compound & symmetry & functional & remark & net magnetic moment μ [Bohr magnetons per atom] \\
\hline
monoclinic CdBeSeS & Cc & r2SCAN+rVV10 & - & 0.00 \\
monoclinic CoGa$_{5}$O$_{9}$ & C2/m & r2SCAN meta-GGA & - & 0.00 \\
tetragonal KCu$_{3}$O$_{4}$ & P4/mmm & r2SCAN meta-GGA & - & 0.00 \\
tetragonal Cd$_{5}$Sn$_{3}$Ge$_{2}$N$_{10}$ & I-4 & r2SCAN meta-GGA & - & 0.00 \\
Ni8Cu & Immm & r2SCAN meta-GGA & - & 0.63 \\
monoclinic K$_{2}$Nd$_{18}$Te$_{21}$ & C2/m & r2SCAN+rVV10 & 4f moments left out & 0.00 \\
monoclinic Tl$_{5}$Nb$_{4}$Se$_{8}$ & Pm & r2SCAN+rVV10 & - & 0.00 \\
tetragonal BaAc$_{7}$Sb$_{5}$Te$_{2}$Se & P4/mmm & r2SCAN+rVV10 & - & 0.00 \\
cubic CsInHfBr$_{6}$ & F-43m & r2SCAN+rVV10 & - & 0.00 \\
tetragonal CdGaAlSnAs$_{4}$ & I-4 & HSE06 hybrid DFT & - & 0.00 \\
Ba2 Cu1 F1 Mg1 O2 Se1 & P4/nmm, no. 129 & HSE06+D3 & - & 0.00 \\
CaIn2Te4 & R-3m & r2SCAN+rVV10 & - & 0.00 \\
Mg8Te7S & P-43m & HSEsol & - & 0.00 \\
hexagonal Nb$_{12}$Al$_{4}$SiC$_{6}$P & P-6 & r2SCAN meta-GGA & - & 0.00 \\
tetragonal Th$_{5}$Ag$_{2}$Sb & I4/mcm & r2SCAN+rVV10 & - & 0.00 \\
triclinic FeAl$_{10}$Mo$_{9}$O$_{30}$ & P1 & r2SCAN+U & - & 0.00 \\
tetragonal GaReO$_{5}$ & I-4 & r2SCAN meta-GGA & - & 0.00 \\
tetragonal NaLaTi$_{2}$Bi$_{2}$O$_{2}$ & P4/nmm & r2SCAN+rVV10 & - & 0.00 \\
cubic Ba$_{2}$AgP & Fm-3m & r2SCAN+rVV10 & - & 0.00 \\
NiAl2O4 & Pnma & r2SCAN+U & - & 0.00 \\
orthorhombic Be$_{2}$BPN$_{4}$ & Pmn2$_{1}$ & r2SCAN+rVV10 & - & 0.00 \\
hexagonal YScO$_{3}$ & P6$_{3}$cm & HSE06 hybrid DFT & - & 0.00 \\
monoclinic Ir$_{9}$O & C2/m & r2SCAN meta-GGA & - & 0.00 \\
monoclinic Pt$_{7}$Cu$_{3}$Al$_{2}$ & C2/m & r2SCAN meta-GGA & - & 0.00 \\